crystal  space group  system  method  remark  substitutional energy [eV]
Cu2SnTe3  Cm  Cd substituting for Cu, 1 in 10  GGA-PBEsol  -  -0.09
trigonal Zr₅K₄O₁₂  P3̄m1, trigonal  substitutional Ba impurity at the K site (Ba_K) (site 2 of 2), 1 out of 8  PET-OMat-S (machine-learned potential)  -  -1.57
tetragonal In₂Hf  P4/mmm, tetragonal  substitutional Ge impurity at the In site (Ge_In), 1 out of 16  r²SCAN+D3(BJ)-ATM+SOC  doubtful: it includes the strain energy of another functional's geometry  -0.16
CoWP2  P63/mmc  Ni substituting for Co, 1 in 8  MACE-MPA-0 (machine-learned potential)  -  0.08
hexagonal Al₅InSr₄Ba  P6̄m2, hexagonal  substitutional Mg impurity at the Al site (Mg_Al) (3-fold site), 1 out of 20  PET-OMAD-S (machine-learned potential)  -  0.54
Ge7S2Se3Te2  Cm  Bi substituting for Te (site 2 of 2), 1 in 6  HSE  -  1.03
orthorhombic Si₇C₅Ge₂  Imm2, orthorhombic  substitutional Sb impurity at the Ge site (Sb_Ge), 1 out of 4  GGA-PBEsol  -  1.11
monoclinic ordered Ta₀.₈₇₅Nb₀.₁₂₅C  P2/m, monoclinic  substitutional B impurity at the C site (B_C) (site 4 of 4), 1 out of 16  HSE  -  -0.02
Co2Al5  P63/mmc  Pb substituting for Co (12-fold site), 1 in 8  r²SCAN+rVV10  -  5.21
rhombohedral ZnCoRh₂Sc₄  R3̄m, rhombohedral  substitutional Ti impurity at the Sc site (Ti_Sc) (next to 1 Co, 4 Rh, 6 Sc and 3 Zn), 1 out of 16  r²SCAN  -  0.36
monoclinic Zn₂NiSc₃  C2/m, monoclinic  substitutional Fe impurity at the Ni site (Fe_Ni), 1 out of 4  GGA-PBEsol  -  0.69
Mn2CoAl  F-43m  V substituting for Mn (next to 4 Co and 4 Mn), 1 in 16  MACE-MPA-0 (machine-learned potential)  -  -0.54
trigonal SnIr  P3̄m1, trigonal  substitutional Ni impurity at the Sn site (Ni_Sn), 1 out of 18  PET-OMat-S (machine-learned potential)  -  2.45
trigonal In₃PSb₂  P3m1, trigonal  substitutional Se impurity at the P site (Se_P) (site 2 of 2), 1 out of 6  MACE-MPA-0 (machine-learned potential)  -  -0.58
rhombohedral InZn₂AgSc₄  R3̄m, rhombohedral  substitutional Al impurity at the Zn site (Al_Zn), 1 out of 8  TM  doubtful: it includes the strain energy of another functional's geometry  -0.19
Ga2Al4As5Sb  R3  B substituting for Ga (next to 4 As), 1 in 8  HSE  doubtful: it includes the strain energy of another functional's geometry  2.01
hexagonal SnAu₂Ba₂As  P6̄m2, hexagonal  substitutional Ge impurity at the As site (Ge_As), 1 out of 4  DFT-LDA  doubtful: it includes the strain energy of another functional's geometry  0.93
tetragonal GaPt₄Si  P4/mmm, tetragonal  substitutional Zn impurity at the Ga site (Zn_Ga), 1 out of 4  r²SCAN  -  0.60
rhombohedral lanthanum aluminium oxide  R3̄c, rhombohedral  substitutional In impurity at the Al site (In_Al), 1 out of 8  PET-OMat-S+D3(BJ) (machine-learned potential)  -  5.23
trigonal Nb₆Mg₃O₁₁  P3̄m1, trigonal  substitutional Zr impurity at the Nb site (Zr_Nb), 1 out of 12  r²SCAN  -  -0.62
monoclinic ZnAg₂SiO₄  Pc, monoclinic  substitutional As impurity at the Si site (As_Si), 1 out of 4  GGA-PBEsol  -  4.77
monoclinic Sn₃Ge₈Si  Cm, monoclinic  substitutional As impurity at the Ge site (As_Ge) (site 8 of 8), 1 out of 24  PET-OMat-S+D3(BJ) (machine-learned potential)  -  0.24
cubic IrMgNaH₆  F4̄3m, cubic  substitutional Sn impurity at the Ir site (Sn_Ir), 1 out of 4  HSE  -  7.15
B2 ruthenium monosilicide  -  substitutional Au impurity at the Si site (Au_Si), 1 out of 16  PET-OMat-S (machine-learned potential)  -  2.46
triclinic NbSeO₅  P1, triclinic  substitutional Ta impurity at the Nb site (Ta_Nb) (6-fold site), 1 out of 4  r²SCAN+rVV10  -  -0.65
CaAg2Zn2  I4/mmm  Au substituting for Ag, 1 in 10  r²SCAN  -  -0.71
monoclinic ordered W₀.₇₅Mo₀.₂₅S₁.₇₅Se₀.₂₅  Pm, monoclinic  substitutional Cl impurity at the S site (Cl_S) (site 6 of 7), 1 out of 28  r²SCAN+SOC  doubtful: it includes the strain energy of another functional's geometry  1.63
monoclinic Pt₂SnHfSe₈  P2/m, monoclinic  substitutional Rh impurity at the Pt site (Rh_Pt) (site 2 of 2), 1 out of 4  PET-OMat-S (machine-learned potential)  doubtful: it includes the strain energy of another functional's geometry  -0.02
tetragonal AgPdSc  I4mm, tetragonal  substitutional Co impurity at the Pd site (Co_Pd), 1 out of 9  GGA-PBEsol  -  1.79
monoclinic Ni₄Pt₃Co₂  C2/m, monoclinic  substitutional Ag impurity at the Pt site (Ag_Pt) (next to 3 Co, 7 Ni and 2 Pt), 1 out of 12  r²SCAN  -  1.26
monoclinic PbCO₂Cl  C2/m, monoclinic  substitutional B impurity at the C site (B_C), 1 out of 8  HSE  -  -0.46
L10 AuCu  P4/mmm  Si substituting for Cu, 1 in 16  DFT-LDA  doubtful: it includes the strain energy of another functional's geometry  -0.08